First-principles data

| formula | symmetry | case | functional | lowest optical phonon at the zone centre (negative if imaginary) [cm⁻¹] |
|---|---|---|---|---|
| rhombohedral MnMgC$_{2}$O$_{6}$ | R$\bar{3}$ | ε$_{biax}$ = -1.5% in the (10$\bar{1}$0) plane | PET-OMat-S (machine-learned potential) | 171.1 |